Computed values

HSE06 on r²SCAN geometries predicts that a Ga atom (bonded to 4 O; 2.43 Å from the defect) at interstitial H (charge +1; as a hydroxyl; nearest metals Zn at 2.3 Å, Ga at 2.4 Å, Zn at 2.9 Å, Zn at 3.0 Å and In at 3.0 Å) in amorphous In-Ga-Zn oxide (In:Ga:Zn = 2:1:1) (remark: such values missed their lab check; a learned potential made the glass; the structure isn't a minimum in HSE06; the sign means little, as η is near 1) has a quadrupole coupling C_Q of ⁷¹Ga of -10.7 MHz.
ωB97M-V//ωB97X-D3(BJ) gives gaseous In(SiCl3)Cl2 (name: dichloro(trichlorosilyl)indium) a Cl 3p share of the orbital emptied by vertical ionization of 65 %, a Si 3p share of the orbital emptied by vertical ionization of 12 %, a In 5s share of the orbital emptied by vertical ionization of 6 %, a In 5p share of the orbital emptied by vertical ionization of 6 %, a Si 3s share of the orbital emptied by vertical ionization of 5 % and a share of the orbital emptied by vertical ionization that lies outside the free atoms' occupied shells of 5 %.
TASK predicts that a Si dangling bond (backed by two Si and one O) with P in place of the Si near the interface of Al2O3 on Si(001) (0.6 Å into the Si from interface 2, the lower (001) face of Si against Al2O3) (remark: one site in one model; one charge is only metastable; the same calculation in HSE06 missed its lab check) has a transition level above valence band of Si (0/-1) of -0.79 eV.
rev-vdW-DF2 predicts that HCO(ads) on Mo(110) precovered with cyclopentadienyl (Cp) groups at 2.3 per nm² (1.75 nm² cell) (remark: this method missed its lab check on clean surfaces) has a formation energy (against CH4(g), H2O(g) and H2(g)) of 0.29 eV.
PBEsol + Boltzmann transport with a constant mean free path gives D022 TaPd3 in No. 139 (r2SCAN structure) (remark: the same calculation in r2SCAN missed its lab check) an ordinary weak-field Hall coefficient at 295 K (negative if electron-like) (field along a) of 2.00 ×10⁻¹⁰ m³/C, an ordinary weak-field Hall coefficient at 295 K (negative if electron-like) (field along c) of 1.65 ×10⁻¹⁰ m³/C and an ordinary weak-field Hall coefficient at 295 K (negative if electron-like) (averaged over directions) of 1.88 ×10⁻¹⁰ m³/C.
DFT-r2SCAN predicts that single-layer SnS with the SnS structure (at +2% strain along the zigzag axis with the other axis held, uniform polarization reversal at fixed lattice) (remark: not checked against measurements) has a switching barrier of 157.89 meV per 4-atom cell.
PBE0-D3(BJ) on r²SCAN+rVV10 geometries gives the reaction Si-O + HF → Si-F + H-O of one molecule with one Si-O bond in organosilicate glass (SiCOH) with 25% of its bridges as Si-CH2-Si (Si32C16O48H32 model) (at one 1.63 Å bond picked for a low transition state, with the attacked Si bonded to 3 O and 1 C, and the leaving O to 2 Si at an angle of 138° to the bond) (remark: the glass is a bond-switching model) a calculated gap of the cell at Γ (before the molecule comes) of 7.13 eV, a calculated gap of the cell at Γ (with the molecule beside it, before it reacts) of 7.14 eV and a calculated gap of the cell at Γ (in the product) of 7.12 eV.
rev-vdW-DF2 gives a stack of 5 WSe2 monolayers arranged AbA, BcB, CaC, AbA, BcB from bottom to top (sites lettered from the bottom, anions in capitals) (remark: not checked against measurements) a lattice constant (fixed at the lone layer's) of 3.299 Å, an interlayer binding energy (per interface) of 22.48 meV/Å², an electrostatic potential step (vacuum above minus below) of -213.1 mV and an out-of-plane 2D polarization (positive upward) of -1.887 pC/m.